First-principles data

Li2BiInS4 [Imma] by DFT-r2SCAN → theoretical smallest direct band-gap energy Eg,dir 2.19 eV
MnIrGa [I-4m2] by DFT-r2SCAN → maximum atomic magnetic moment μ_max 3.75 μ_B, spontaneous magnetization 0.00 T, magnitude of the spin polarisation P at the Fermi energy 0.0 %, energy by which FM order is favored over the best competing order -283 meV per magnetic atom
BCaN [I4/mmm] by DFT-r2SCAN → calculated density 2.58 g/cm^3, E_hull (compound itself excluded from the hull) 94 meV per atom, cohesion energy 5.38 eV per atom, DOS at the Fermi level 0.22 per eV per atom
LuSe2Tl [R-3m] by r2SCAN+rVV10 → calculated density 8.14 g/cm^3, E_hull (compound itself excluded from the hull) -72 meV per atom, cohesion energy 4.63 eV per atom
Mo4Ni3Al5B4 [Pmmm] by DFT-r2SCAN → E_f -0.5 eV per atom
ordered Ba5Te4I4.5Cl1.5 [P4] by r2SCAN+rVV10 → net magnetic moment μ 0.0 μB per atom
Ca2InN [Cmcm] by DFT-r2SCAN → E_f -0.8 eV per atom
BeIr2Si [Fm-3m] by DFT-r2SCAN → average volume per atom 12 Å^3/atom